Calculated properties

When a (100) slab of orthorhombic Al3P2As (space group Pmn2_1) (7.9 Å thick) is calculated with PBE, the mean nearest-neighbour (NN) spacing is 2.367 angstrom, the z_max − z_min of the slab's atomic positions is 6.582 angstrom and the minimum atomic pair distance r_min is 2.337 angstrom.